Calculated properties

Calculations on Pb<sub>2</sub>SnZr<sub>3</sub>O<sub>9</sub> in P-3m1 (on the lattice of Pb2SnTi3O9) with PBE+U yield an electron effective mass of 0.24 mₑ. Calculations on LaYAl<sub>2</sub>O<sub>6</sub> in R32 with PBE yield an electron effective mass of 1.30 mₑ. With WC, we obtain for Al3PAs2 in Imm2 (remark: doubtful) an electron effective mass of 0.31 mₑ. With WC, we obtain for HgZrN<sub>2</sub> in R-3m an electron effective mass of 0.17 mₑ.